According to SOGGA, ordered In$_{0.2}$Ga$_{0.8}$As$_{0.6}$P$_{0.4}$ (R3m, No. 160) (remark: doubtful: it includes the strain energy of another functional's geometry) has an E$_f$ of -0.3 eV atom⁻¹. At the DFT-LDA level, Mg2GeS4 (Fd-3m) (remark: doubtful: it includes the strain energy of another functional's geometry) shows an E$_f$ of -1.0 eV atom⁻¹. At the r²SCAN+rVV10 level, Sn$_2$MoS$_2$Se$_4$ (P3m1, No. 156) shows an E$_f$ of -0.3 eV atom⁻¹. At the GGA-PBEsol level, In$_2$Fe$_2$SbTe$_3$ (Imm2, No. 44) shows an E$_f$ of 0.2 eV atom⁻¹. At the DFT-LDA level, MgSc$_2$Se$_2$S$_2$ (C2, No. 5) shows an E$_f$ of -1.6 eV atom⁻¹. At the r²SCAN level, B3Al5As3Bi5 (R3m) shows an E$_f$ of 0.2 eV atom⁻¹. According to GGA-PBEsol, LaBiAl$_2$O$_6$ (lanthanum bismuth aluminum oxide) (P4/mmm, No. 123) has an E$_f$ of -2.8 eV atom⁻¹. At the GGA-PBEsol level, intermetallic Mo$_3$IrPtAl$_3$ (P3, No. 143) (ordered P3 structure with 50% unlike-atom pairs) shows an E$_f$ of -0.2 eV atom⁻¹. According to HSE, PbCd$_4$Te$_5$ (lead cadmium telluride) (Imm2, No. 44) has an E$_f$ of -0.5 eV atom⁻¹. At the PET-OMAD-S (machine-learned potential) level, ordered Ga$_{0.2}$Al$_{0.8}$P$_{0.2}$As$_{0.8}$ (Imm2, No. 44) shows an E$_f$ of -0.4 eV atom⁻¹. According to GGA-PBEsol, DyZnSi (dysprosium zinc silicide) (P-6m2, No. 187) has an E$_f$ of -0.6 eV atom⁻¹. At the PET-OMat-S (machine-learned potential) level, ordered Hf$_{1.5}$Ti$_{1.5}$Ni$_2$Zn (I4/mmm, No. 139) (ordered I4/mmm structure with 78% unlike-atom pairs) shows an E$_f$ of -0.3 eV atom⁻¹. At the SevenNet-0 (machine-learned potential) level, Ca$_5$Bi$_2$O$_2$ (calcium bismuth oxide) (P4/mmm, No. 123) shows an E$_f$ of -1.8 eV atom⁻¹. At the HSE level, La$_6$InSe$_8$ (lanthanum indium selenide) (Fm-3m, No. 225) shows an E$_f$ of -2.0 eV atom⁻¹. At the PET-MAD-S 1.6 (machine-learned potential) level, Hf$_6$GeAs$_2$ (P-62m, No. 189) (ordered P-62m structure with 42% unlike-atom pairs) shows an E$_f$ of -0.8 eV atom⁻¹. According to GGA-PBEsol, Zr$_3$NbAl$_2$C$_2$ (zirconium niobium aluminum carbide) (P-3m1, No. 164) (ordered P-3m1 structure with 17% unlike-atom pairs) has an E$_f$ of -0.7 eV atom⁻¹.